DFT results

1. wurtzite Al0.67Sc0.33N with Ti on 12.5% of the cation sites and compensating vacancies on 4.17% of the cation sites, stress-free, one quasi-random Al24Sc16Ti6N48 cell: DFT (r2SCAN) (remark: not checked against measurements) unit-cell edge length a 3.343 Å, lattice constant c 4.818 Å
2. θ-alumina in C2/m, monoclinic, complex formed by H in an interstitial position and H in an interstitial position, charge 0, Cs symmetry, local vibrational mode: the highest of 5, mainly a stretch of H-H: DFT (r2SCAN) Δω_harm (H → D at both defect H atoms) -1290.9 cm^-1, H/D wavenumber ratio in the harmonic approximation on deuteration of both of the defect's hydrogen atoms 1.413